When an N atom (bonded to H and 2 Si, and to Si of the surface) of intact adsorbed SiMe3(NHSiMe3) on clean β-Si<sub>3</sub>N<sub>4</sub>(0001) surface (coverage = 0.67/nm2) is calculated with HSE06 ΔSCF on r2SCAN+rVV10 geometries (remark: its lab check passed, but had no case like this; the surface is metastable, as it has a lower form; at best metastable, as a reacted form is lower), the core-level N 1s binding energy (from the vacuum level of the adsorbate-free surface, calibrated to one measured line) is 405.23 eV and the core-level N 1s binding-energy shift (relative to the substrate's own line) is 2.57 eV.
When an N atom (bonded to 2 C and Al) of intact adsorbed Al(NMe2)3 on hydroxylated monoclinic HfO<sub>2</sub>(-111) surface (2.3 terminal OH/nm², 2.3 bridging OH/nm²) (coverage = 0.76/nm2) is calculated with r2SCAN ΔSCF on r2SCAN+rVV10 geometries (remark: its lab check passed, but had no case like this), the core-level N 1s binding energy (from the vacuum level of the adsorbate-free surface, calibrated to one measured line) is 402.15 eV.